When a Cl atom (in Cl4Ta; bonded to Ta; one of 2 alike) of the adsorbed product of the step O-H* + TaCl5 → O-TaCl4* + HCl on hydroxylated monoclinic HfO2 (-111) facet with 2.3 terminal OH and 2.3 μ-OH groups per nm² (coverage 0.76 per nm²) is calculated with r2SCAN+rVV10 (remark: the product may have lower forms), the r(Cl-Ta) is 2.32 Å and the height relative to the topmost heavy atom of the surface before adsorption is 3.2 Å. We ran r2SCAN+rVV10 on a Cl atom (bonded to Ta; one of 2 alike) of intact adsorbed TaCl5 on (0001) face of ruthenium with 25% of its hcp hollows filled by oxygen in a 2×2 superstructure (coverage 0.99 per nm²) and found that its r(Cl-Ta) is 2.33 Å and its height relative to the topmost heavy atom of the surface before adsorption is 3.7 Å.